PBEsol predicts that the band of the Si-H stretch of SiH bonded to three Si (4 modes per cell) at the reacting site after the step Si-H* + MoOCl4 → Si-MoOCl3* + HCl on Si(100)-(2×1), with one H on each dimer atom (1.2 nm² cell) (remark: not checked against measurements; the product may have lower forms) has an IR band intensity per simulation cell (electric field along the surface normal) of 3.7 km/mol.